Simulation summary

When Cr3ZnN (space group P-4m2, no. 115) is calculated with r2SCAN meta-GGA, the density is 6.24 g/cm³, the energy above competing phases is 73 meV/atom, the cohesive energy is 3.65 eV/atom and the states at Fermi level is 0.29 per eV per atom.
We ran r2SCAN meta-GGA on MgBe8C3N2 (space group I-4m2) and found that its density is 2.57 g/cm³, its energy above competing phases is 32 meV/atom and its cohesive energy is 5.20 eV/atom.
We ran r2SCAN meta-GGA on Ca2CuIn (space group Amm2, no. 38) and found that its density is 4.07 g/cm³, its energy above competing phases is 50 meV/atom, its cohesive energy is 2.94 eV/atom and its states at Fermi level is 0.51 per eV per atom.
We ran r2SCAN+U on Al4Mo6O15 (space group P1, no. 1) and found that its density is 5.43 g/cm³ and its energy above competing phases is 195 meV/atom.
We ran r2SCAN meta-GGA on SrZn2O(TeO3)2 (space group C2, no. 5) and found that its density is 4.78 g/cm³ and its cohesive energy is 4.06 eV/atom.
When Ga5Ge2 (space group Cm, no. 8) is calculated with r2SCAN meta-GGA, the density is 5.08 g/cm³, the energy above competing phases is 10 meV/atom and the cohesive energy is 3.13 eV/atom.
We ran r2SCAN meta-GGA on Ca2GaSnN3 (space group P21/c) and found that its density is 4.98 g/cm³, its energy above competing phases is 106 meV/atom and its cohesive energy is 4.19 eV/atom.
We ran r2SCAN meta-GGA on NiB3 (space group P-1, no. 2) and found that its density is 4.89 g/cm³, its energy above competing phases is 92 meV/atom, its cohesive energy is 5.84 eV/atom and its states at Fermi level is 0.24 per eV per atom.
We ran r2SCAN meta-GGA on Co16Ni8Au3 (space group P-3m1, no. 164) and found that its density is 10.63 g/cm³, its energy above competing phases is 81 meV/atom, its cohesive energy is 4.50 eV/atom and its states at Fermi level is 0.89 per eV per atom.
We ran r2SCAN+rVV10 on CuSn2Bi3 (space group P3m1) and found that its density is 9.01 g/cm³, its energy above competing phases is 53 meV/atom, its cohesive energy is 3.07 eV/atom and its states at Fermi level is 0.29 per eV per atom.
When Ba3Sn4Ge2 (space group C2/m, no. 12) is calculated with r2SCAN meta-GGA, the density is 5.71 g/cm³, the energy above competing phases is 28 meV/atom, the cohesive energy is 3.64 eV/atom and the states at Fermi level is 0.05 per eV per atom.
When Ga2TeSe2 (space group Cc, no. 9) is calculated with r2SCAN+rVV10, the density is 5.23 g/cm³ and the cohesive energy is 3.37 eV/atom.